First-principles data

## low-density amorphous structure of InGaZnO4 at 5.53 grams per cubic centimetre, In atom (with a share of the trapped electrons; neighbours O at 2.14, 2.23 and 2.25 Å; nearest metal Zn at 2.67 Å; 2.87 Å from the defect) at an O vacancy holding one H (charge -1; as H on metal; the missing O was bonded to 1 In, 1 Ga and 1 Zn; nearest metals Zn at 1.8 Å, In at 2.4 Å, Ga at 2.8 Å, In at 2.9 Å and Zn at 3.0 Å)
LAK ΔSCF on r2SCAN geometries results
remark: not checked against measurements; a learned potential made the glass; metals trap two of the electrons, and in HSE06 such forms are almost never as stable as charge +1; includes a lasting rearrangement of the glass; without the cell's charged background, about 0.2 eV higher per unit of positive charge
In 3d core-level binding energy shift relative to the In average in the defect-free film: -0.54 eV

## amorphous In-Ga-Zn oxide (In:Ga:Zn = 5:1:6), In atom (neighbours O at 2.01, 2.04, 2.12 and 2.31 Å; nearest metal Zn at 3.07 Å; 2.22 Å from the defect) at an O vacancy (charge +2; the missing O was bonded to 2 In and 1 Ga; nearest metals In at 2.2 Å, Ga at 2.5 Å, Zn at 3.2 Å, Zn at 3.3 Å and In at 3.3 Å)
LAK ΔSCF on r2SCAN geometries results
remark: not checked against measurements; a learned potential made the glass; includes a lasting rearrangement of the glass; without the cell's charged background, about 0.2 eV higher per unit of positive charge
In 3d core-level binding energy shift relative to the In average in the defect-free film: 0.51 eV

## non-crystalline In–Ga–Zn oxide with [In]:[Ga]:[Zn] = 1:3:2, nearest metal to an H on metal at interstitial H (charge -1)
HSE06 ΔSCF on r2SCAN geometries results
remark: not checked against measurements; a learned potential made the glass; without the cell's charged background, about 0.2 eV higher per unit of positive charge; some sites include a lasting rearrangement of the glass; most sites probably have a lower form
lowest In 3d chemical shift from the mean indium binding energy in the defect-free film (4 sites where the atom is indium): -0.60 eV
In 3d core-level shift (CLS) from the mean In 3d BE of the defect-free film, maximum across the 4 sites that are In: 0.24 eV

## amorphous SiO2 on amorphous InGaZnO4 (model 2), In atom (bonded to 5 O at 2.07 to 2.23 Å; 4.9 Å into the amorphous InGaZnO4 from the interface) in a stack
HSE06 ΔSCF results
remark: atoms' shifts narrowly missed their lab check; one small model of the interface
ΔEB(In 3d) referenced to the average line position inside the a-InGaZnO4 layer: -0.19 eV

## amorphous In-Ga-Zn oxide (In:Ga:Zn = 4:1:1), In atom (neighbours O at 2.07, 2.09, 2.18 and 2.31 Å; H at 1.91 Å; nearest metal In at 3.33 Å; 1.91 Å from the defect) at interstitial H (charge -1; as H on metal; nearest metals In at 1.9 Å, In at 2.0 Å, Ga at 2.8 Å, In at 3.0 Å and In at 3.1 Å)
LAK ΔSCF on r2SCAN geometries results
remark: not checked against measurements; a learned potential made the glass; usually not the lowest form at this charge; without the cell's charged background, about 0.2 eV higher per unit of positive charge
In 3d core-level binding energy shift relative to the In average in the defect-free film: -0.25 eV

## non-crystalline In–Ga–Zn oxide with [In]:[Ga]:[Zn] = 5:1:3, metal atom (of those within 4 Å) whose 1s level changes most at interstitial H (charge +1)
r2SCAN ΔSCF results
remark: not checked against measurements; a learned potential made the glass; without the cell's charged background, about 0.2 eV higher per unit of positive charge; some sites include a lasting rearrangement of the glass
In 3d BE shift vs. the defect-free film's In mean (average of 8 In sites): 0.28 eV
lowest In 3d chemical shift from the mean indium binding energy in the defect-free film (8 sites where the atom is indium): -0.13 eV
In 3d core-level shift (CLS) from the mean In 3d BE of the defect-free film, maximum across the 8 sites that are In: 0.78 eV
mean In 3d core-level binding-energy shift over the 5 sites bonded to 5 O (relative to the In mean in the defect-free film): 0.31 eV
mean In 3d core-level binding-energy shift over the 3 sites bonded to 6 O (relative to the In mean in the defect-free film): 0.22 eV

## amorphous In-Ga-Zn oxide (In:Ga:Zn = 3:2:1), In atom (neighbours O at 2.03, 2.07, 2.09, 2.23 and 2.27 Å; nearest metal Zn at 3.08 Å), defect-free, quenched sample 2
HSE06 ΔSCF on r2SCAN geometries results
remark: not checked against measurements; a learned potential made the glass
In 3d core-level binding energy shift relative to the In average in the defect-free film: -0.11 eV

## amorphous In-Ga-Zn oxide (In:Ga:Zn = 1:1:2), metal with a share of the trapped electrons at an O vacancy holding one H (charge -1; with two electrons trapped on metals)
LAK ΔSCF on r2SCAN geometries results
remark: not checked against measurements; a learned potential made the glass; without the cell's charged background, about 0.2 eV higher per unit of positive charge; most sites may ionize in a larger cell; most sites include a lasting rearrangement of the glass; most sites are probably less stable than at charge +1
In 3d BE shift vs. the defect-free film's In mean (average of 14 In sites): -0.37 eV
lowest In 3d chemical shift from the mean indium binding energy in the defect-free film (14 sites where the atom is indium): -0.74 eV
In 3d core-level shift (CLS) from the mean In 3d BE of the defect-free film, maximum across the 14 sites that are In: -0.01 eV
mean In 3d core-level binding-energy shift over the 3 sites bonded to 3 O (relative to the In mean in the defect-free film): -0.14 eV
mean In 3d core-level binding-energy shift over the 9 sites bonded to 4 O (relative to the In mean in the defect-free film): -0.46 eV